Relaxed structures from a DFT study of interstitial Co in GaAs (F-43m)

They can include metastable forms and reference structures, such as a clean host or a free molecule. Learned potentials proposed many of the starting structures, and made any amorphous part.

A periodic cell (As128CoGa128, charge +1, net moment 2 μB), relaxed in HSE06:
257
Lattice="-11.3671 11.3671 11.3671 11.3671 -11.3671 11.3671 11.3671 11.3671 -11.3671" pbc="T T T"
Ga 11.363 8.528 -8.528
As 7.105 7.105 -7.104
As 12.782 7.11 -7.102
As 9.944 9.947 -7.106
Ga 8.528 8.524 -5.686
Ga 11.367 11.364 -5.686
Ga 8.524 14.208 -5.688
As 7.105 4.262 -4.262
As 12.782 4.264 -4.256
As 9.945 7.102 -4.265
As 7.105 9.949 -4.264
As 4.265 12.789 -4.264
As 9.943 12.786 -4.264
As 7.103 15.627 -4.264
Ga 5.696 8.507 -2.859
Ga 11.378 8.514 -2.853
Ga 5.684 2.842 -2.842
Ga 11.363 2.838 -2.838
Ga 17.051 2.841 -2.837
Ga 2.844 5.681 -2.839
Ga 8.528 5.68 -2.842
Ga 14.211 5.681 -2.84
Ga 8.538 11.354 -2.842
Ga 5.67 14.222 -2.842
As 4.222 9.906 -1.46
As 1.42 1.421 -1.421
As 7.104 1.421 -1.421
As 12.788 1.42 -1.421
As 18.471 1.421 -1.418
As 4.263 4.261 -1.42
As 9.945 4.261 -1.419
As 15.63 4.261 -1.42
As 7.105 7.102 -1.418
As 12.79 7.102 -1.42
As 9.955 9.937 -1.43
As 1.419 12.789 -1.418
As 7.104 12.788 -1.418
As 4.253 15.639 -1.43
As 1.418 18.474 -1.42
Ga 5.618 11.302 -0.064
Ga 0 0.001 0
Ga 5.683 0.002 0
Ga 11.367 0 0.001
Ga 17.05 0 0.002
Ga 2.841 2.841 0.001
Ga 8.525 2.839 0
Ga 14.208 2.84 0
Ga -0.004 5.68 0.003
Ga 5.684 5.679 0.001
Ga 11.367 5.68 -0.003
Ga 2.824 8.507 0.013
Ga 8.538 8.524 -0.013
Ga 11.368 11.354 -0.013
Ga 2.84 14.222 -0.013
Ga 5.67 17.051 -0.013
As 1.421 -1.421 1.42
As 7.104 -1.419 1.421
As 12.787 -1.421 1.422
As 18.471 -1.422 1.421
As -1.421 1.421 1.421
As 4.262 1.421 1.421
As 9.946 1.421 1.421
As 15.629 1.421 1.421
As 1.421 4.262 1.422
As 7.104 4.26 1.421
As 12.787 4.262 1.42
As -1.421 7.105 1.422
As 4.265 7.102 1.423
As 9.943 7.102 1.42
As 1.419 9.949 1.423
As 7.104 9.949 1.421
As 4.265 12.788 1.421
Co 7.105 12.788 1.421
As 9.943 12.788 1.421
As 1.419 15.627 1.42
As 7.104 15.627 1.421
As -1.421 18.471 1.42
Ga 5.684 -2.837 2.841
Ga 11.367 -2.839 2.845
Ga 17.051 -2.842 2.842
Ga 2.841 0 2.841
Ga 8.525 0.002 2.842
Ga 14.208 0.001 2.842
Ga 19.892 0 2.84
Ga 0 2.84 2.842
Ga 5.683 2.839 2.842
Ga 11.367 2.841 2.841
Ga 17.05 2.841 2.84
Ga -2.843 5.684 2.842
Ga 2.841 5.68 2.845
Ga 8.524 5.678 2.841
Ga 14.212 5.68 2.839
Ga -0.003 8.524 2.845
Ga 11.384 8.507 2.829
Ga -0.005 14.208 2.841
Ga -2.842 17.051 2.841
Ga 2.823 17.068 2.829
Ga 5.67 8.524 2.855
Ga 8.59 11.302 2.907
Ga 2.84 11.354 2.855
Ga 5.618 14.273 2.907
As 7.105 -4.261 4.26
As 12.79 -4.26 4.262
As 4.263 -1.42 4.262
As 9.944 -1.419 4.262
As 15.63 -1.42 4.262
As 1.42 1.42 4.263
As 7.104 1.421 4.263
As 12.788 1.421 4.263
As 18.471 1.421 4.261
As -1.422 4.261 4.262
As 4.263 4.261 4.262
As 9.945 4.261 4.262
As 15.631 4.261 4.261
As -4.264 7.104 4.263
As 1.418 7.102 4.262
As 7.103 7.102 4.26
As 12.794 7.098 4.265
As -1.423 9.947 4.262
As 4.253 9.937 4.272
As 9.986 9.906 4.303
As -4.263 12.788 4.263
As 1.419 12.786 4.26
As 7.104 12.788 4.26
As -1.422 15.628 4.262
As 4.222 15.669 4.303
Ga 5.696 -5.666 5.702
Ga 11.378 -5.673 5.695
Ga 2.844 -2.84 5.681
Ga 8.528 -2.839 5.684
Ga 14.211 -2.839 5.682
Ga 5.684 0 5.684
Ga 11.363 0.003 5.681
Ga 17.051 0.001 5.679
Ga 2.845 2.838 5.681
Ga 8.524 2.841 5.684
Ga 14.208 2.845 5.681
Ga -0.003 5.681 5.682
Ga 5.68 5.68 5.684
Ga 11.364 5.681 5.681
Ga 17.047 5.684 5.681
Ga -2.845 8.528 5.681
Ga 2.83 8.514 5.695
Ga 8.512 8.507 5.702
Ga -5.684 11.368 5.684
Ga -0.003 11.364 5.684
Ga 5.67 11.354 5.685
Ga -2.842 14.208 5.684
Ga 2.824 14.196 5.702
Ga -5.681 17.047 5.681
Ga -0.002 17.048 5.681
As 7.105 -7.107 7.107
As 12.79 -7.105 7.107
As 4.261 -4.257 7.111
As 9.945 -4.26 7.107
As 15.628 -4.269 7.099
As 1.423 -1.421 7.102
As 7.105 -1.421 7.104
As 12.782 -1.423 7.099
As 4.262 1.42 7.105
As 9.946 1.421 7.105
As 1.426 4.264 7.099
As 7.103 4.262 7.104
As 12.785 4.262 7.102
As -7.104 7.107 7.102
As -1.42 7.11 7.099
As 4.263 7.102 7.107
As 9.947 7.098 7.111
As -4.264 9.946 7.105
As 1.418 9.947 7.107
As 7.103 9.949 7.107
As -7.105 12.788 7.104
As -1.421 12.787 7.104
As 4.265 12.786 7.107
Ga 11.367 -8.523 8.529
Ga 8.528 -5.683 8.529
Ga 5.686 -2.839 8.529
Ga 11.365 -2.839 8.528
Ga 2.844 -0.003 8.525
Ga 8.525 0.001 8.525
Ga 14.191 0.013 8.508
Ga 0.017 2.829 8.508
Ga 5.683 2.84 8.525
Ga 11.364 2.845 8.525
Ga -2.855 5.701 8.508
Ga 2.843 5.681 8.528
Ga 8.522 5.68 8.529
Ga 14.197 5.694 8.514
Ga -5.687 8.528 8.525
Ga -0.003 8.527 8.528
Ga 5.68 8.524 8.529
Ga 11.364 8.528 8.528
Ga -8.523 11.37 8.529
Ga -2.843 11.367 8.525
Ga 2.841 11.364 8.529
Ga 8.524 11.368 8.53
As 9.945 -7.106 9.948
As 7.105 -4.263 9.946
As 12.782 -4.269 9.945
As 4.264 -1.42 9.948
As 9.945 -1.42 9.947
As 1.422 1.419 9.949
As 7.104 1.421 9.946
As -1.381 4.302 9.907
As 4.263 4.261 9.948
As 9.944 4.261 9.948
As -4.264 7.106 9.949
As 1.426 7.11 9.945
As 7.103 7.105 9.946
As -7.104 9.948 9.948
As -1.422 9.947 9.948
As 4.263 9.947 9.948
As 9.945 9.947 9.948
Ga -2.777 2.906 11.303
Ga 8.525 -8.526 11.37
Ga 5.684 -5.683 11.367
Ga 2.844 -2.843 11.364
Ga 8.525 -2.842 11.368
Ga 5.685 0 11.368
Ga 11.362 0.001 11.368
Ga 2.846 2.84 11.368
Ga 8.523 2.841 11.368
Ga 0.017 5.701 11.38
Ga 5.683 5.684 11.368
Ga 11.364 5.684 11.364
Ga -8.526 8.528 11.364
Ga -2.843 8.53 11.368
Ga 2.845 8.528 11.37
Ga 8.524 8.525 11.367
As 7.104 -7.104 12.788
As 4.262 -4.263 12.788
As 1.422 -1.418 12.787
As 7.104 -1.422 12.788
As 4.265 1.421 12.788
As 9.943 1.421 12.788
As 1.422 4.26 12.79
As 7.104 4.263 12.788
As -7.102 7.106 12.787
As -1.424 7.106 12.79
As 4.262 7.104 12.789
Ga 5.683 -2.842 14.208
Ga 2.846 0.001 14.208
Ga 8.523 0 14.209
Ga 5.685 2.841 14.209
Ga 0.001 2.855 14.222
Ga -2.829 5.684 14.222
Ga 2.844 5.684 14.212
As 4.263 -1.42 15.629
As 1.422 1.422 15.627
As -1.412 4.272 15.639
As 4.264 4.261 15.629
Ga 2.843 -2.839 17.048
Ga 0.017 0.013 17.069
Ga 2.844 2.845 17.052
Ga -2.829 2.855 17.052
As 1.426 -1.423 18.478
As -1.424 1.422 18.474

A periodic cell (As128CoGa128, charge +1, net moment 2 μB), relaxed in DD-r2SCAN (8.6% exact exchange):
257
Lattice="-11.3152 11.3152 11.3152 11.3152 -11.3152 11.3152 11.3152 11.3152 -11.3152" pbc="T T T"
Ga 11.311 8.489 -8.489
As 7.071 7.073 -7.072
As 12.723 7.078 -7.07
As 9.898 9.902 -7.074
Ga 8.488 8.486 -5.661
Ga 11.315 11.313 -5.661
Ga 8.484 14.143 -5.663
As 7.071 4.243 -4.242
As 12.723 4.245 -4.237
As 9.899 7.07 -4.245
As 7.072 9.904 -4.245
As 4.244 12.731 -4.245
As 9.897 12.729 -4.246
As 7.07 15.556 -4.246
Ga 5.657 2.829 -2.828
Ga 11.311 2.825 -2.825
Ga 16.973 2.828 -2.824
Ga 2.831 5.657 -2.826
Ga 8.488 5.655 -2.83
Ga 14.145 5.655 -2.827
Ga 5.669 8.47 -2.845
Ga 11.326 8.476 -2.84
Ga 8.5 11.302 -2.831
Ga 5.643 14.158 -2.832
As 4.206 9.864 -1.451
As 1.413 1.415 -1.415
As 7.071 1.414 -1.415
As 12.729 1.413 -1.414
As 18.386 1.414 -1.413
As 4.243 4.243 -1.413
As 9.898 4.241 -1.413
As 15.559 4.242 -1.414
As 7.072 7.07 -1.412
As 12.731 7.07 -1.414
As 9.909 9.892 -1.424
As 1.412 12.73 -1.411
As 7.071 12.73 -1.416
As 4.233 15.567 -1.423
As 1.411 18.389 -1.413
Ga 5.597 11.255 -0.06
Ga -0.001 0.001 0
Ga 5.656 0.002 0.001
Ga 11.314 0 0.001
Ga 16.972 0 0.002
Ga 2.827 2.829 0.001
Ga 8.485 2.826 0
Ga 14.143 2.828 0
Ga -0.004 5.655 0.003
Ga 5.658 5.653 0.001
Ga 11.315 5.654 -0.003
Ga 2.812 8.469 0.012
Ga 8.5 8.484 -0.013
Ga 11.316 11.302 -0.014
Ga 2.825 14.158 -0.013
Ga 5.642 16.976 -0.014
As 1.413 -1.414 1.414
As 7.07 -1.412 1.416
As 12.727 -1.414 1.416
As 18.386 -1.415 1.414
As -1.415 1.415 1.414
As 4.241 1.415 1.415
As 9.899 1.414 1.415
As 15.556 1.414 1.414
As 1.414 4.244 1.415
As 7.071 4.241 1.415
As 12.728 4.243 1.414
As -1.415 7.073 1.415
As 4.245 7.07 1.416
As 9.898 7.07 1.414
As 1.413 9.903 1.416
As 7.071 9.9 1.414
As -1.417 12.73 1.416
As 4.242 12.729 1.415
Co 7.071 12.731 1.413
As 1.412 15.556 1.414
As -1.416 18.387 1.414
Ga 5.657 -2.824 2.829
Ga 11.313 -2.825 2.832
Ga 16.972 -2.828 2.829
Ga 2.827 0 2.828
Ga 8.484 0.003 2.83
Ga 14.142 0.001 2.829
Ga 19.8 0 2.826
Ga 0 2.828 2.828
Ga 5.656 2.827 2.829
Ga 11.314 2.828 2.828
Ga 16.972 2.829 2.825
Ga -2.83 5.658 2.829
Ga 2.828 5.654 2.832
Ga 8.485 5.652 2.828
Ga 14.146 5.654 2.825
Ga -0.003 8.486 2.832
Ga 5.644 8.483 2.843
Ga 11.332 8.47 2.817
Ga -2.831 11.315 2.83
Ga 2.826 11.301 2.844
Ga -0.005 14.143 2.83
Ga -2.83 16.973 2.829
Ga 2.811 16.989 2.818
Ga 8.546 11.255 2.888
Ga 5.597 14.204 2.889
As 7.071 -4.241 4.242
As 12.73 -4.24 4.243
As 4.242 -1.413 4.243
As 9.898 -1.412 4.244
As 15.557 -1.413 4.242
As 1.413 1.414 4.243
As 7.07 1.415 4.245
As 12.728 1.415 4.244
As 18.386 1.415 4.24
As -1.416 4.243 4.242
As 4.244 4.242 4.243
As 9.899 4.242 4.243
As 15.559 4.242 4.241
As -4.244 7.072 4.243
As 1.412 7.069 4.243
As 7.071 7.069 4.242
As 12.735 7.066 4.245
As -1.416 9.902 4.243
As -4.243 12.73 4.245
As 1.412 12.728 4.243
As 7.071 12.729 4.243
As -1.416 15.557 4.243
As 4.234 9.891 4.253
As 9.937 9.864 4.279
As 4.206 15.594 4.28
Ga 5.668 -5.641 5.675
Ga 11.325 -5.646 5.669
Ga 2.83 -2.827 5.656
Ga 8.488 -2.825 5.66
Ga 14.145 -2.826 5.656
Ga 5.657 0.001 5.658
Ga 11.311 0.004 5.656
Ga 16.973 0.001 5.652
Ga 2.83 2.826 5.655
Ga 8.484 2.829 5.659
Ga 14.142 2.832 5.655
Ga -0.004 5.655 5.656
Ga 5.654 5.654 5.659
Ga 11.312 5.655 5.655
Ga 16.969 5.658 5.654
Ga -2.833 8.489 5.655
Ga 2.817 8.474 5.67
Ga 8.475 8.469 5.675
Ga -5.658 11.316 5.658
Ga -0.003 11.312 5.66
Ga 5.643 11.301 5.66
Ga -2.83 14.143 5.659
Ga 2.812 14.132 5.676
Ga -5.656 16.97 5.655
Ga -0.003 16.97 5.656
As 7.072 -7.074 7.074
As 12.731 -7.072 7.074
As 4.24 -4.237 7.078
As 9.899 -4.24 7.075
As 15.556 -4.248 7.066
As 1.415 -1.413 7.07
As 7.071 -1.413 7.073
As 12.723 -1.416 7.067
As 4.242 1.415 7.073
As 9.9 1.415 7.074
As 1.419 4.245 7.067
As 7.071 4.243 7.073
As 12.726 4.242 7.07
As -1.414 7.077 7.067
As 4.243 7.069 7.075
As 9.902 7.065 7.078
As -4.245 9.901 7.072
As 1.412 9.9 7.076
As 7.07 9.902 7.074
As -7.073 12.73 7.072
As -1.415 12.728 7.073
As 4.245 12.728 7.074
As 9.898 12.73 7.074
Ga 11.315 -8.484 8.489
Ga 8.488 -5.656 8.49
Ga 5.659 -2.825 8.49
Ga 11.312 -2.825 8.49
Ga 2.831 -0.002 8.486
Ga 8.485 0.002 8.487
Ga 14.127 0.012 8.47
Ga 0.015 2.817 8.47
Ga 5.657 2.828 8.487
Ga 11.312 2.832 8.487
Ga -2.842 5.674 8.47
Ga 2.83 5.655 8.49
Ga 8.483 5.654 8.491
Ga 14.132 5.669 8.475
Ga -5.662 8.489 8.485
Ga -0.004 8.488 8.49
Ga 5.654 8.485 8.49
Ga 11.312 8.488 8.488
Ga -8.485 11.318 8.489
Ga -2.831 11.314 8.487
Ga 2.827 11.312 8.49
Ga 8.485 11.315 8.491
As 9.899 -7.073 9.902
As 7.072 -4.243 9.901
As 12.723 -4.248 9.899
As 4.244 -1.412 9.902
As 9.899 -1.412 9.903
As 1.415 1.414 9.903
As 7.071 1.415 9.902
As 4.243 4.242 9.903
As 9.899 4.242 9.903
As -1.38 4.28 9.865
As -4.246 7.074 9.903
As 1.419 7.078 9.9
As 7.07 7.072 9.902
As -7.072 9.902 9.902
As -1.417 9.901 9.903
As 4.243 9.901 9.903
As 9.899 9.901 9.902
Ga 8.486 -8.487 11.317
Ga 5.658 -5.657 11.315
Ga 2.832 -2.829 11.312
Ga 8.486 -2.829 11.317
Ga 5.659 0.001 11.317
Ga 11.31 0.001 11.318
Ga 2.832 2.828 11.317
Ga 8.484 2.829 11.317
Ga -2.771 2.89 11.255
Ga 0.015 5.675 11.327
Ga 5.657 5.658 11.318
Ga 11.311 5.658 11.313
Ga -8.488 8.49 11.312
Ga -2.832 8.492 11.317
Ga 2.83 8.489 11.319
Ga 8.484 8.485 11.316
As 7.072 -7.071 12.729
As 4.243 -4.243 12.729
As 1.416 -1.412 12.728
As 7.072 -1.415 12.731
As -1.415 1.415 12.729
As 4.245 1.415 12.731
As -4.245 4.245 12.73
As 1.415 4.241 12.731
As 7.071 4.244 12.731
As -7.071 7.074 12.729
As -1.419 7.075 12.731
As 4.242 7.072 12.732
Ga 5.657 -2.829 14.143
Ga 2.832 0.001 14.143
Ga 5.659 2.829 14.145
Ga 2.83 5.659 14.148
Ga 0.001 2.843 14.158
Ga -2.816 5.661 14.159
As 4.244 -1.413 15.557
As 1.415 1.416 15.556
As 4.243 4.242 15.558
As -1.406 4.253 15.568
Ga 2.83 -2.826 16.969
Ga 0.016 0.011 16.989
Ga -2.816 2.842 16.976
Ga 2.831 2.832 16.974
As 4.243 -4.241 18.384
As 1.419 -1.417 18.392

A periodic cell (As128CoGa128, charge +1, net moment 2 μB), relaxed in r2SCAN:
257
Lattice="-11.3358 11.3358 11.3358 11.3358 -11.3358 11.3358 11.3358 11.3358 -11.3358" pbc="T T T"
Ga 11.332 8.504 -8.505
As 7.084 7.086 -7.085
As 12.746 7.09 -7.083
As 9.916 9.92 -7.087
Ga 8.503 8.502 -5.671
Ga 11.335 11.334 -5.671
Ga 8.5 14.169 -5.674
As 7.084 4.251 -4.25
As 9.917 7.083 -4.253
As 7.085 9.922 -4.253
As 4.252 12.754 -4.253
As 9.915 12.752 -4.253
As 7.083 15.584 -4.253
As 12.746 4.252 -4.245
Ga 5.668 2.834 -2.834
Ga 11.332 2.831 -2.831
Ga 17.004 2.833 -2.829
Ga 2.836 5.667 -2.831
Ga 8.504 5.665 -2.835
Ga 14.171 5.665 -2.832
Ga 5.679 8.487 -2.849
Ga 11.347 8.491 -2.846
Ga 8.515 11.322 -2.836
Ga 5.653 14.184 -2.836
As 4.216 9.885 -1.451
As 1.416 1.417 -1.417
As 7.084 1.417 -1.417
As 12.752 1.416 -1.416
As 18.42 1.416 -1.415
As 9.916 4.249 -1.416
As 15.587 4.25 -1.416
As 4.251 4.25 -1.416
As 7.085 7.083 -1.414
As 12.755 7.082 -1.416
As 9.928 9.909 -1.427
As 1.415 12.753 -1.414
As 7.084 12.753 -1.417
As 4.24 15.596 -1.427
Ga 5.611 11.279 -0.056
Ga -0.001 0.001 -0.001
Ga 5.666 0.002 0.001
Ga 11.334 0 0.001
Ga 17.003 0 0.002
Ga 2.832 2.834 0.001
Ga 8.501 2.831 0
Ga 14.168 2.833 0
Ga -0.003 5.666 0.003
Ga 5.668 5.663 0.001
Ga 11.336 5.665 -0.003
Ga 2.818 8.486 0.012
Ga 8.516 8.5 -0.014
Ga 11.337 11.322 -0.014
Ga 2.831 14.184 -0.014
Ga 5.652 17.006 -0.014
As 1.416 -1.417 1.417
As 7.083 -1.414 1.418
As 12.75 -1.417 1.418
As 18.42 -1.418 1.417
As -1.417 1.417 1.416
As 4.249 1.417 1.417
As 9.918 1.417 1.418
As 15.585 1.417 1.416
As 7.084 4.248 1.417
As 1.417 4.251 1.417
As 12.751 4.25 1.416
As -1.417 7.085 1.418
As 4.253 7.083 1.418
As 9.916 7.083 1.416
As 1.416 9.921 1.419
As 7.084 9.919 1.417
As -1.419 12.753 1.419
As 4.251 12.752 1.417
Co 7.084 12.754 1.416
As 1.415 15.584 1.417
As -1.418 18.42 1.417
Ga 5.667 -2.829 2.834
Ga 11.334 -2.83 2.838
Ga 17.003 -2.834 2.834
Ga 2.832 0 2.833
Ga 8.5 0.003 2.835
Ga 14.167 0.001 2.834
Ga 19.837 0 2.831
Ga 0 2.833 2.833
Ga 5.667 2.832 2.834
Ga 11.335 2.834 2.833
Ga 17.003 2.834 2.831
Ga -2.835 5.669 2.834
Ga 2.833 5.665 2.837
Ga 8.5 5.663 2.833
Ga 14.172 5.665 2.83
Ga -0.003 8.501 2.837
Ga 5.654 8.499 2.849
Ga 11.351 8.486 2.822
Ga -2.836 11.336 2.835
Ga 2.832 11.321 2.849
Ga -0.005 14.168 2.834
Ga -2.835 17.004 2.834
Ga 2.817 17.019 2.823
Ga 8.558 11.279 2.89
Ga 5.61 14.226 2.89
As 7.084 -4.249 4.249
As 15.586 -1.415 4.25
As 18.419 1.417 4.248
As 15.587 4.25 4.248
As -1.419 4.25 4.25
As 7.084 7.082 4.249
As 12.753 -4.247 4.251
As 4.25 -1.416 4.251
As 9.916 -1.414 4.252
As 1.415 1.417 4.251
As 7.083 1.418 4.253
As 12.752 1.418 4.252
As 4.251 4.249 4.25
As 9.917 4.25 4.251
As -4.252 7.085 4.251
As 1.414 7.082 4.251
As 12.757 7.079 4.252
As -1.419 9.92 4.251
As 4.241 9.908 4.262
As 9.953 9.884 4.285
As -4.251 12.753 4.252
As 1.415 12.751 4.25
As 7.084 12.752 4.25
As -1.419 15.586 4.251
As 4.216 15.621 4.286
Ga 5.678 -5.652 5.684
Ga 11.346 -5.655 5.68
Ga 2.835 -2.832 5.666
Ga 8.503 -2.83 5.67
Ga 14.171 -2.831 5.667
Ga 5.667 0.001 5.669
Ga 11.332 0.004 5.666
Ga 17.004 0.002 5.663
Ga 2.835 2.831 5.666
Ga 8.5 2.834 5.67
Ga 14.168 2.837 5.665
Ga -0.004 5.665 5.667
Ga 5.664 5.665 5.67
Ga 11.333 5.666 5.665
Ga 17 5.668 5.664
Ga -2.838 8.504 5.666
Ga 2.822 8.489 5.681
Ga 8.49 8.486 5.684
Ga -5.669 11.337 5.668
Ga -0.003 11.332 5.67
Ga 5.653 11.321 5.67
Ga -2.835 14.169 5.669
Ga 2.818 14.158 5.685
Ga -5.666 17.002 5.666
Ga -0.003 17.001 5.666
As 7.085 -7.088 7.087
As 12.754 -7.085 7.088
As 15.584 -4.255 7.08
As 4.248 -4.246 7.091
As 9.917 -4.247 7.088
As 1.418 -1.415 7.082
As 7.084 -1.416 7.085
As 12.747 -1.418 7.081
As 4.25 1.417 7.086
As 9.918 1.418 7.087
As 1.421 4.253 7.08
As 7.083 4.251 7.086
As 12.75 4.25 7.083
As -1.417 7.09 7.08
As 4.251 7.082 7.088
As 9.92 7.079 7.09
As -4.253 9.919 7.085
As 1.414 9.918 7.089
As 7.083 9.92 7.087
As -7.086 12.754 7.085
As -1.418 12.752 7.086
As 4.253 12.751 7.087
As 9.916 12.753 7.086
Ga 11.336 -8.499 8.505
Ga 8.504 -5.667 8.505
Ga 5.67 -2.831 8.505
Ga 11.333 -2.83 8.506
Ga 2.836 -0.002 8.502
Ga 8.5 0.002 8.503
Ga 14.153 0.012 8.487
Ga 0.014 2.823 8.486
Ga 5.667 2.833 8.503
Ga 11.332 2.837 8.502
Ga -2.847 5.683 8.487
Ga 2.835 5.665 8.506
Ga 8.498 5.665 8.506
Ga 14.157 5.679 8.49
Ga -5.672 8.505 8.501
Ga -0.004 8.503 8.505
Ga 5.664 8.501 8.506
Ga 11.332 8.504 8.503
Ga -8.5 11.338 8.504
Ga -2.836 11.335 8.502
Ga 2.833 11.332 8.506
Ga 8.5 11.336 8.506
As 9.917 -7.086 9.92
As 7.085 -4.251 9.919
As 12.747 -4.255 9.918
As 4.252 -1.415 9.92
As 9.917 -1.415 9.921
As 1.417 1.417 9.922
As 7.084 1.418 9.92
As 4.251 4.25 9.921
As 9.917 4.249 9.921
As -1.384 4.285 9.885
As -4.254 7.087 9.921
As 1.421 7.09 9.918
As 7.083 7.085 9.92
As 12.749 7.087 9.92
As -7.085 9.921 9.92
As -1.42 9.919 9.921
As 4.251 9.919 9.921
As 9.917 9.919 9.92
Ga 8.501 -8.502 11.337
Ga 5.669 -5.668 11.335
Ga 2.837 -2.834 11.332
Ga 8.501 -2.834 11.337
Ga 5.669 0.001 11.337
Ga 11.331 0.001 11.339
Ga 2.837 2.833 11.338
Ga 8.499 2.834 11.338
Ga -2.78 2.891 11.279
Ga 0.014 5.684 11.348
Ga 5.667 5.668 11.338
Ga 11.332 5.668 11.334
Ga -8.504 8.505 11.333
Ga -2.838 8.507 11.338
Ga 2.835 8.504 11.34
Ga 8.5 8.501 11.336
As 7.085 -7.084 12.752
As 4.251 -4.25 12.752
As 1.418 -1.414 12.751
As 7.085 -1.417 12.754
As -1.419 1.417 12.752
As 4.252 1.418 12.754
As 1.417 4.249 12.754
As -4.252 4.251 12.753
As 7.084 4.252 12.754
As -7.084 7.087 12.752
As -1.422 7.087 12.754
As 4.249 7.085 12.755
Ga 5.667 -2.834 14.169
Ga 2.838 0.002 14.169
Ga 0 2.848 14.184
Ga 5.669 2.834 14.171
Ga -2.821 5.671 14.185
Ga 2.835 5.669 14.174
As 4.251 -1.416 15.585
As 1.418 1.418 15.584
As -1.408 4.261 15.597
As 4.251 4.25 15.586
Ga 2.835 -2.832 17
Ga 0.015 0.011 17.019
Ga -2.821 2.848 17.006
Ga 2.836 2.837 17.005
As 4.251 -4.249 18.418
As 1.421 -1.419 18.425
